First-principles data

P-gold(I) bromide, 2D sheet, 2-layer slab; MS2; hole effective mass mh* harmonically averaged over directions: 0.359 m0
SnZr3Sr4O12 (space group P4/m, tetragonal); GGA-PBEsol (remark: doubtful); hole effective mass mh* harmonically averaged over directions: 2.422 m0
In3GaAl2N6 (space group Cm); GGA-PBEsol; hole effective mass mh* harmonically averaged over directions: 0.400 m0
PdRbCsCl6 (space group F-43m, cubic); r²SCAN (remark: doubtful); hole effective mass mh* harmonically averaged over directions: 1.750 m0
cubic barium titanate; GGA-PBEsol (remark: doubtful); hole effective mass mh* harmonically averaged over directions: 1.079 m0
ordered NaCl0.6Br0.4 (space group C2/m, monoclinic); BLYP (remark: doubtful); hole effective mass mh* harmonically averaged over directions: 1.488 m0
BiSb3Se2Te4, 2D sheet; GGA-PBE (remark: doubtful); hole effective mass mh* harmonically averaged over directions: 0.841 m0
LaLu5Al2O12 (space group Cm); mBJ (remark: doubtful); hole effective mass mh* harmonically averaged over directions: 2.671 m0
AuI (space group P42/ncm); PBE+D3(BJ); hole effective mass mh* harmonically averaged over directions: 0.517 m0
Ga4AlP4As (space group R3m); WC; hole effective mass mh* harmonically averaged over directions: 0.216 m0
InY3O6 (space group Pc, monoclinic); GGA-PBEsol (remark: doubtful); hole effective mass mh* harmonically averaged over directions: 2.444 m0
Al2GaInSb4 (space group Cm, monoclinic); r²SCAN; hole effective mass mh* harmonically averaged over directions: 0.125 m0
AlY3O6 (space group R3, rhombohedral); GGA-PBE (remark: doubtful); hole effective mass mh* harmonically averaged over directions: 2.148 m0
Li4Ge2Se5S (space group P1, triclinic); GGA-PBEsol (remark: doubtful); hole effective mass mh* harmonically averaged over directions: 0.608 m0
LaB2O4Br (space group P-1, triclinic); r²SCAN; hole effective mass mh* harmonically averaged over directions: 1.567 m0
silver niobate (space group R-3, rhombohedral); GLLB-SC (remark: doubtful); hole effective mass mh* harmonically averaged over directions: 2.318 m0
CdSr2Si2O7 (space group P-421m, tetragonal); RPBE; hole effective mass mh* harmonically averaged over directions: 2.724 m0
PbMg2O4 (space group Fd-3m, cubic); LDA; hole effective mass mh* harmonically averaged over directions: 1.483 m0
MgCdHgTe3 (space group Imm2); GLLB-SC; hole effective mass mh* harmonically averaged over directions: 0.238 m0
Sn3Pb3S3TeSe2 (space group Cm, monoclinic); GGA-PBE (remark: doubtful); hole effective mass mh* harmonically averaged over directions: 0.216 m0
3R-molybdenum disulfide, 2D sheet, 3-layer slab; LDA (VWN); hole effective mass mh* harmonically averaged over directions: 0.751 m0
MgZnI4 (space group P2/m), sheet, 2 layers; rev-vdW-DF2; hole effective mass mh* harmonically averaged over directions: 0.517 m0
brucite (MgH2O2), 2D sheet, 2-layer slab; rev-vdW-DF2; hole effective mass mh* harmonically averaged over directions: 1.036 m0
Nb4LiK3O12 (space group R3m, rhombohedral); LDA; hole effective mass mh* harmonically averaged over directions: 1.554 m0